[transition-state theory on optB88-vdW//r2SCAN+rVV10 (no better than guessing on published processes)] Ru(0001), with a quarter layer of O in hcp hollows (2×2) versus methylated amorphous SiO2 (a model of SiOCH), with 2.8 Si-CH3 and 1.4 OH per nm², initial uptake of bis(ethylcyclopentadienyl)ruthenium with no inhibitor, precursor pressure of 10 Pa (remark: r2SCAN+rVV10 missed its lab check on sticking probabilities; first steps on ideal surfaces, not a film's selectivity; one patch of a glass that a learned potential made; the slab may have a lower form; this approach missed its lab check on selectivity; uptake on O-covered Ru may be too high; uptake on SiOCH may be too high): log10 of the uptake rate on O-covered Ru over that on SiOCH (250 °C) = 14.7, log10 of the uptake rate on O-covered Ru over that on SiOCH (350 °C) = 12.4